Simulation summary

DFT-HSE06 predicts that a (100)-oriented slab of BaAgSb (~7 Å thick, indexed on the ordered crystal's axes, outermost Ag replaced by Au) has a calculated bandgap energy of 0.00 eV.
DFT-r2SCAN gives a Cu atom occupying a Ni lattice site (Cu_Ni) (next to 5 Ge, 3 Ni, 1 Pd and 1 Si) in monoclinic Pd4Ni4Ge5Si3 [#6] (site fraction 1/8) a substitutional energy of 0.99 eV.
HSE12s predicts that Ni4Cu [I4/m] has a calculated bandgap energy of 0.00 eV.
DFT-HSE06 predicts that the (11-20) surface of NaBeSb [P63/mmc] (6.2 Å film) has a calculated bandgap energy of 1.46 eV.